## AgZnGaTe3 (I-42d), temperature: 300, grain: 20
Boltzmann equation in the hybrid HSE06 results
average lattice thermal conductivity at 300 K from the Boltzmann transport equation (HSE06): 2.99 W/(m·K)
HSE06 Boltzmann-transport lattice thermal conductivity κl along the poorest-conducting direction at 300 K: 2.55 W/(m·K)
κL anisotropy (max/min) at 300 K from the HSE06 phonon BTE: 1.26
phonon ⟨Γ/ω⟩ at 300 K (HSE06, BTE): 1.88 %
orientation-averaged phonon thermal conductivity at 300 K for a crystallite size of 20 nm, calculated with the HSE06 hybrid functional: 0.845 W/(m·K)

## CaZn₁₁ intermetallic (No. 141), (310) face
r2SCAN meta-GGA results
specific surface energy: 1.09 J m-2

## HfTi₂Ge (hafnium titanium germanide) (No. 63)
r2SCAN meta-GGA results
shear modulus μ: 76 GPa
Young modulus: 192 GPa

## La₂BiN (lanthanum bismuth nitride) (No. 129)
optB86b-vdW results
enthalpy of formation: -1.36 eV per atom

## Zr₂Ga₃ intermetallic (No. 43)
linear response in r²SCAN results
electron-phonon coupling constant λ: 0.36

## CuSi₂P₃ (No. 9)
r2SCAN meta-GGA results
mass per unit volume: 3.30 g cm⁻³
ΔE vs. competing phases: -100 meV/atom
crystal binding energy relative to isolated atoms: 4.17 eV per atom

## BaZnO₂ (barium zinc oxide) (No. 152)
r2SCAN meta-GGA results
electronic dielectric constant: 3.87
min. optical phonon freq. (Γ point): 76 cm⁻¹
highest zone-centre phonon wavenumber with the longitudinal-optical (LO) correction: 629 cm⁻¹

## SiTeS (No. 14)
r²SCAN+rVV10 results
r2SCAN BTE mean free path Λ50 at 50% thermal conductivity accumulation at 300 K: 22.3 nm
four-phonon contribution to the total scattering rate of heat-carrying phonons at 300 K (BTE, r2SCAN): 16.2 %
lattice thermal conductivity along the most conductive direction at 300 K (BTE, r2SCAN): 3.20 W/(m·K)

## GaHf₃N₂ (gallium hafnium nitride) (No. 194)
r²SCAN, for the best-conducting or the mean polarisation results
remark: above a zero of ε1 at 0.42 eV that is too damped to count
Epl of the lowest plasmon mode (best-conducting or average polarization): 15.81 eV

## CdBeSe₂ (cadmium beryllium selenide) (No. 33)
r²SCANh results
mean atomic volume: 22.1 Å³/atom

## orthorhombic InVO₄
r2SCAN meta-GGA results
lattice thermal conductivity along the most conductive direction at 300 K (BTE, r2SCAN): 14.86 W/(m·K)

## MgSn(BO3)2 (R-3)
r2SCAN meta-GGA results
lattice thermal conductivity along the a axis at 300 K from the Boltzmann transport equation with r2SCAN: 17.65 W/(m·K)
κL along b at 300 K (r2SCAN, phonon BTE): 17.65 W/(m·K)
r2SCAN BTE lattice thermal conductivity along c at 300 K: 12.16 W/(m·K)
r2SCAN BTE mean free path Λ50 at 50% thermal conductivity accumulation at 300 K: 58.5 nm
κL (avg., isotopically pure, 300 K, r2SCAN-BTE): 16.56 W/(m·K)
four-phonon contribution to the total scattering rate of heat-carrying phonons at 300 K (BTE, r2SCAN): 3.1 %